Simulation summary

Calculations on HfCdGa2 [P4/mmm] (on the lattice of HfZnGa2) with r2SCAN yield an elastic constant C13 of 110.4 GPa, an elastic constant C33 of 270.5 GPa, an elastic constant C44 of 73.65 GPa, a Poisson's ratio (Hill) of 0.296, a polycrystalline P-wave velocity of 4.963 km s⁻¹ and a shear sound speed (polycrystalline) of 2.670 km s⁻¹.